Computed values

DFT-PBE predicts that AlGa2P2As (space group Imm2) has a volume of 21.7 Å³ per atom.

r2SCAN+rVV10 gives W3PtS8 (space group P-6m2) a density of states within about 0.4 eV of the Fermi level of 0.227 states/eV per atom.

DFT-r2SCAN gives ScCu2InO4 (space group P-3m1) (+3% biaxial strain in the (0001) plane) a calculated smallest direct gap of 1.391 eV.

HSE06@PBE gives Ga4P2AsSb (space group I-4) (+1.6% biaxial strain in the (110) plane, other dimensions held) a calculated band gap of 1.23 eV.